With r2SCAN meta-GGA, we obtain for a C DB (three Si back bonds) with the DB atom replaced by Al near the interface of SiO₂ on the (0001) and (000-1) faces of 4H-SiC (0.9 Å into the 4H-SiC from interface 2, the C face, (000-1), of 4H-SiC against SiO2) (remark: one site in one model; a metastable level in HSE06; includes a wider rearrangement of the stack; its depth differs with its charge; the same calculation in HSE06 missed its lab check) a thermodynamic charge-state transition energy (+4/+3) measured from the valence band top of 4H-SiC of 0.06 eV and a thermodynamic charge-state transition energy (+3/+2) measured from the valence band top of 4H-SiC of 0.30 eV.